Computed values

According to Stillinger-Weber (force field), Hg₄STe₆Zn₃ (Cm) has a shear modulus (Hill average) of 17.31 GPa, a Young's modulus (Hill average) of 46.58 GPa, a highest zone-centre vibration of the computed cell of 388.0 cm⁻¹, a Poisson's ratio (Hill average) of 0.345, a longitudinal speed of sound in a polycrystal of 3.205 km/s and a transverse speed of sound in a polycrystal of 1.558 km/s.
According to DFT-HSE06, the (10-10) surface of SrMg2Ag2Sn2 (R-3m) (5.4 Å film) has a work function of 3.3 eV.
At the DFT (LDA) level, Ga-site Zn in GaMg₃Ni₂ (Fd3̄m) (1 in 4) shows a density of states within about 0.4 eV of the Fermi level of 0.479 states/eV per atom.
According to DFT-HSE06, As₇In₈Sb (R3) (remark: doubtful: the k-points may have missed a band edge, or a crossing of bands) has a calculated gap between filled and empty levels of 0.024 eV.
According to DFT-HSE06, the (110) surface of ScMnRh2 (Fm-3m) (8.7 Å film) has a work function of 3.9 eV.
At the DFT-PBEsol level, a (001) thin film of BaCaSn (about 10 Å thick) shows an ionization energy of 2.4 eV.
According to DFT-r2SCAN, MoFeGa (P-62m) has a density of states within about 0.4 eV of the Fermi level of 0.527 states/eV per atom.
At the r2SCAN0 level, MgO₁₀P₂V₂ (C2/m) shows a calculated gap between filled and empty levels of 4.835 eV and a largest spin moment on one atom of 1.065 μB.